According to r2SCAN, H2SiO2 in P41212 has a ΔH_f of -1.80 eV atom⁻¹.
According to r2SCAN, LuMgSn in I4/mmm, No. 139 has a crystallographic density D_x of 7.23 g/cm3, a ΔE vs. competing phases of -60 meV per atom, a cohesive energy of 3.66 eV atom⁻¹ and a D(E_F) of 0.29 per eV per atom.
According to HSE06, Li4TlI5 in I4/m, No. 87 has a calculated band gap of 3.44 eV.
According to r²SCAN+rVV10, Ti2N2ClF in P21/m has a ΔH_f of -2.19 eV atom⁻¹.